Calculated properties

compound  space group  functional  result
triclinic Sr2V2O7  #2  r²SCAN  average on-site force constant of Sr 112 N/m; average on-site force constant of V 731 N/m; average on-site force constant of O 236 N/m
monoclinic LaCuSe2  #14  r²SCAN+rVV10  average on-site force constant of La 92 N/m; average on-site force constant of Cu 68 N/m; average on-site force constant of Se 108 N/m
rhombohedral Y2(CN2)3  #167  r²SCAN  average on-site force constant of Y 211 N/m; average on-site force constant of C 893 N/m; average on-site force constant of N 514 N/m
BaCaCuO3  C2/m  r²SCAN  average on-site force constant of Ba 122 N/m; average on-site force constant of Ca 113 N/m; average on-site force constant of Cu 228 N/m; average on-site force constant of O 125 N/m
cubic WFeSi  #216  r²SCAN  average on-site force constant of W 335 N/m; average on-site force constant of Fe 331 N/m; average on-site force constant of Si 203 N/m
Ag2CuSbS4  I-42m  r²SCAN  average on-site force constant of Ag 46 N/m; average on-site force constant of Cu 59 N/m; average on-site force constant of Sb 222 N/m; average on-site force constant of S 115 N/m
triclinic YMnGeO5  #2  r²SCAN+U  average on-site force constant of Y 198 N/m; average on-site force constant of Mn 320 N/m; average on-site force constant of Ge 586 N/m; average on-site force constant of O 236 N/m
Rb2Ni(SO4)2·6H2O  P21/c  r²SCAN+U  average on-site force constant of Rb 35 N/m; average on-site force constant of Ni 230 N/m; average on-site force constant of H 258 N/m; average on-site force constant of S 1227 N/m; average on-site force constant of O 441 N/m
Na4IrO4  I4/m  r²SCAN  average on-site force constant of Na 64 N/m; average on-site force constant of Ir 518 N/m; average on-site force constant of O 188 N/m
orthorhombic Ce2SiO4Te  #57  r²SCAN+U  average on-site force constant of Ce 145 N/m; average on-site force constant of Si 685 N/m; average on-site force constant of O 247 N/m; average on-site force constant of Te 90 N/m
tetragonal Rb2PtH4  #136  r²SCAN  average on-site force constant of Rb 29 N/m; average on-site force constant of Pt 346 N/m; average on-site force constant of H 90 N/m
monoclinic AgSc(SO4)2  #12  r²SCAN  average on-site force constant of Ag 45 N/m; average on-site force constant of Sc 258 N/m; average on-site force constant of S 1222 N/m; average on-site force constant of O 364 N/m
monoclinic Bi2ZnO4  #12  r²SCAN+rVV10  average on-site force constant of Bi 224 N/m; average on-site force constant of Zn 134 N/m; average on-site force constant of O 143 N/m
WC-type TaN  -  r²SCAN  average on-site force constant of Ta 488 N/m; average on-site force constant of N 260 N/m
KLuO2  R-3m  r²SCAN  average on-site force constant of K 57 N/m; average on-site force constant of Lu 240 N/m; average on-site force constant of O 142 N/m
Ca6HfO8  Fm-3m  r²SCAN  average on-site force constant of Ca 147 N/m; average on-site force constant of Hf 399 N/m; average on-site force constant of O 149 N/m